{"formula": "SnZn₂AuSr", "sg": "I4mm", "xc": "HSE06", "formation energy [eV per atom]": -0.46}
{"formula": "InCuCl₄", "sg": "I4̄", "xc": "GGA-PBEsol", "formation energy [eV per atom]": -0.88}
{"formula": "WZr₄Ge₃", "sg": "I4/mcm", "xc": "r²SCAN", "formation energy [eV per atom]": -0.72}
{"formula": "In3P2Sb", "sg": "Pmm2", "xc": "GGA-PBEsol", "formation energy [eV per atom]": -0.12}
{"formula": "AuAgV₄S₈", "sg": "Cm", "xc": "vdW-DF3-opt1", "remark": "doubtful: it includes the strain energy of another functional's geometry", "formation energy [eV per atom]": -0.92}
{"formula": "NiIr₄", "sg": "R3̄m", "xc": "PET-OMat-S (machine-learned potential)", "formation energy [eV per atom]": 0.02}
{"formula": "PdY₃", "sg": "Pnma", "xc": "GGA-PBEsol", "formation energy [eV per atom]": -0.47}
{"formula": "SnAu₂BaSe₃S", "sg": "P1", "xc": "GGA-PBEsol", "formation energy [eV per atom]": -0.70}
{"formula": "NiCu₃Co₁₆Ti₄", "sg": "P4̄3m", "xc": "PET-OMat-S (machine-learned potential)", "formation energy [eV per atom]": -0.11}
{"formula": "Mo₃N₂", "sg": "R3̄c", "xc": "GGA-PBEsol", "formation energy [eV per atom]": -0.45}
{"formula": "Bi₂SrS₆", "sg": "P3̄1m", "xc": "TM", "formation energy [eV per atom]": -0.39}
{"formula": "Zr₂Hf₃InN₄", "sg": "Cm", "xc": "GGA-PBEsol", "formation energy [eV per atom]": -1.01}
{"formula": "ordered Co₃Al₂.₅Ga₁.₅", "sg": "Pm", "xc": "r²SCAN+rVV10", "remark": "doubtful: it includes the strain energy of another functional's geometry", "formation energy [eV per atom]": -0.33}
{"formula": "Ir₃CoTi₂", "sg": "R3̄m", "xc": "r²SCAN", "formation energy [eV per atom]": -0.45}
{"formula": "K2Rb2CdP2", "sg": "R3m", "xc": "SCAN+rVV10", "formation energy [eV per atom]": -0.43}
{"formula": "BiSrCs", "sg": "P4/nmm", "xc": "HSE06", "formation energy [eV per atom]": -0.83}
{"formula": "PbKP", "sg": "P6₃mc", "xc": "r²SCAN", "formation energy [eV per atom]": -0.41}
{"formula": "Cu₆PtNi₃Sc₆", "sg": "P6̄", "xc": "r²SCAN", "formation energy [eV per atom]": -0.39}
{"formula": "Ba2Zn4Si3GeO14", "sg": "Pm", "xc": "GGA-PBEsol", "formation energy [eV per atom]": -2.37}
{"formula": "ordered Ba₀.₂₅Ca₀.₇₅MgBi₂", "sg": "I4mm", "xc": "LDA", "remark": "doubtful: it includes the strain energy of another functional's geometry", "formation energy [eV per atom]": -0.62}
{"formula": "SnNi₂Ce₂", "sg": "Immm", "xc": "LDA", "remark": "doubtful: it includes the strain energy of another functional's geometry", "formation energy [eV per atom]": -0.46}
{"formula": "Y₂Fe₂CSn₂", "sg": "C2/m", "xc": "HSE06", "remark": "doubtful: it includes the strain energy of another functional's geometry", "formation energy [eV per atom]": -0.05}
{"formula": "AgCuSb₂S₄", "sg": "Pmn2₁", "xc": "LAK", "remark": "doubtful: it includes the strain energy of another functional's geometry", "formation energy [eV per atom]": -0.33}
{"formula": "Ti5Ni4Pd2Al", "sg": "Imm2", "xc": "OFR2", "remark": "doubtful: it includes the strain energy of another functional's geometry", "formation energy [eV per atom]": -0.47}